DFT results

Task: estimate the HISS result for a (001)-oriented surface of Ir8W (space group I4/mmm, no. 139) (7.7 Å film).
Answer: density of states within about 0.2 eV of the Fermi level 0.892 states/eV per atom